Computed values

orthorhombic Ti8SiGeC4S2 in Imm2 by LDA (remark: doubtful: it includes the strain energy of another functional's geometry) → ΔE_mix vs. P-6m2 Ti4SiC2S and P-6m2 Ti4GeC2S 0.981 meV atom⁻¹
BaZn3Ga in I4mm, (100) surface, 6.7 Å film by GGA-PBEsol → calculated bandgap energy 0.00 eV
monoclinic V3Ba2O9 in P2_1 by LC-ωPBE (remark: doubtful) → calculated largest energy gap near the Fermi level 8.709 eV
VMoTaO6 in P-421m, (101) surface, 8.3 Å film by r²SCAN → valence band maximum below the vacuum level 4.86 eV
A15 IrNb3, Cr-for-Nb substitution (CrNb), sublattice concentration 1/24 by GGA-PBEsol → density of states N(E) averaged over approximately E_F ± 0.4 eV 0.788 states/eV per atom, spin polarisation in the vicinity of the Fermi level 2.29 %, largest single-site spin moment (m_max) 1.114 μB
monoclinic Cu7Pt5 in C2/m by GGA-PBEsol → formation energy -0.11 eV/atom
orthorhombic GaCeO3 in Pnma, (001) slab, 8.1 Å slab by optPBE-vdW → net magnetic moment μ 0.11 μB per atom
orthorhombic TaB in Cmcm, Ti-for-Ta substitution (TiTa), sublattice concentration 1/14 by r²SCAN → ΔE_sub -0.39 eV
Ba5Hf4S13 in I4/mmm, Rb substituting for Ba (site 2 of 3), 1 in 10 by r²SCAN (remark: doubtful: the moment doesn't fit the electron count, so bands are partly filled on this k-mesh) → total spin magnetic moment of the cell 0.555 μB, largest single-site spin moment (m_max) 0.058 μB
fluorite-type Al2Pt in Fm-3m, Ir-for-Pt substitution (IrPt), sublattice concentration 1/8 by HSE → ΔE_sub 0.64 eV
orthorhombic HgMgS2 in Pmn2_1 by r²SCAN → cell volume per atom 24.2 Å³/atom
double perovskite NbCrSr2O6 by GGA-PBEsol (remark: not the ground state) → formation energy -2.87 eV/atom
tetragonal WFeO4Cl in P4/nmm, isolated sheet, layer number N = 1 by HSE (remark: not the ground state) → largest single-site spin moment (m_max) 4.153 μB
chalcopyrite MgSiP2, Rh-for-Si substitution (RhSi), sublattice concentration 1/10 by r²SCAN → lattice parameter a 5.723 angstrom, lattice parameter c 10.17 angstrom, mean dopant-site bond length (CN = 4) 2.268 angstrom, ΔV_atom/V_atom 0.180 %
VPt6Pd in P4/mmm by r²SCAN → calculated bandgap energy 0.00 eV
rhombohedral Al2Cu5 in R-3m, (10-11) slab, 11.5 Å slab by GGA-PBEsol (remark: doubtful: a label or description may not fit the structure that was computed) → work function 4.38 eV
tetragonal SnAuNi2 in I4/mmm, (101) slab, 8.8 Å slab by GGA-PBEsol → calculated bandgap energy 0.00 eV
monoclinic PtSn3S8 in P2/m, isolated sheet, 2-layer slab by LDA → valence band maximum below the vacuum level 6.58 eV
cubic GaCu2Ti in Fm-3m, (110) slab, 8.4 Å slab by WC → density of states N(E) averaged over approximately E_F ± 0.2 eV 0.600 states/eV per atom
ZrVTe4, Br substituting for Te (next to 1 V and 2 Zr) in a sheet, 1 in 24 by GGA-PBEsol → lattice parameter a 3.721 angstrom, unit-cell parameter b 6.418 angstrom, thickness d from the bottommost to the topmost atom 3.715 angstrom, mean dopant-site bond length (CN = 3) 2.704 angstrom, relative change in area per atom 0.558 %
tetragonal Zn8Rh in I4/mmm, (100) slab, 8.2 Å slab by GGA-PBEsol → surface energy 1.13 J/m^2
cubic Po3Se in Im-3m by r²SCAN (remark: doubtful) → ΔE_mix vs. Pm-3m Po and Pm-3m Se 22.48 meV atom⁻¹
hexagonal Sc4C2SbTe in P-6m2, (11-20) slab, 6.9 Å slab by r²SCAN → surface energy 1.10 J/m^2
rhombohedral Sc2SbS in R-3m, (11-20) slab, 9.5 Å slab by HSE → density of states N(E) averaged over approximately E_F ± 0.2 eV 0.364 states/eV per atom